DFT results

orthorhombic CoNb(001) (Pnma), 10.0 Å film by GAM (remark: doubtful: it includes the strain energy of another functional's geometry) → surface energy γ 2.73 J m-2
tetragonal CaIn$_{2}$Pd$_{4}$(100) (I4/mcm), 7.9 Å film by PBEsol → surface energy γ 1.30 J m-2
tetragonal CaMnRuSi$_{2}$(100) (I$\bar{4}$m2), 4.0 Å film by PBEsol → surface energy γ 1.86 J m-2
tetragonal AtFRa(101) (P4/nmm), 8.3 Å film by HSE06 → surface energy γ 0.29 J m-2
orthorhombic AlCaPt(010) (Pbcm), 3.8 Å film by rev-vdW-DF2 (remark: doubtful: it includes the strain energy of another functional's geometry) → surface energy γ 1.40 J m-2
tetragonal HfInScZn(110) (P4mm), 8.9 Å film by MACE-MPA-0 (machine-learned potential) → surface energy γ 1.28 J m-2
orthorhombic Au$_{4}$Pd$_{3}$(010) (Immm), 3.9 Å film by r2SCAN → surface energy γ 1.50 J m-2
trigonal ordered In$_{0.5}$Ga$_{0.5}$P(11$\bar{2}$0) (P3m1), 8.0 Å film by vdW-DF-cx (remark: doubtful: it includes the strain energy of another functional's geometry) → surface energy γ 0.73 J m-2
monoclinic InMg$_{3}$Zn(100) (C2/m), 10.0 Å film by HSE06 (remark: doubtful: it includes the strain energy of another functional's geometry) → surface energy γ 0.61 J m-2
L12 FePd$_{3}$(311) (Pm$\bar{3}$m), 3.5 Å film by PBEsol+SOC (remark: doubtful: it includes the strain energy of another functional's geometry) → surface energy γ 2.04 J m-2
orthorhombic Mg$_{3}$SSe$_{2}$(100) (Immm), 9.5 Å film by r2SCAN+D4 → surface energy γ 1.03 J m-2
orthorhombic Al$_{6}$Fe$_{5}$Ni(010) (Cmmm), 12.1 Å film by PBEsol → surface energy γ 2.34 J m-2
BaPbF6 (R-3), (11-20) surface, 3.7 Å film by PET-MAD-S 1.6 (machine-learned potential) → surface energy γ 0.32 J m-2
tetragonal AuBaMg$_{2}$Pt(100) (I4mm), 4.4 Å film by r2SCAN → surface energy γ 0.82 J m-2
tetragonal N$_{5}$Nb$_{4}$(110) (I4/m), 4.8 Å film by r2SCAN → surface energy γ 2.32 J m-2
tetragonal AlZr$_{4}$(110) (I4/m), 14.9 Å film by r2SCAN+SOC (remark: doubtful: it includes the strain energy of another functional's geometry) → surface energy γ 2.07 J m-2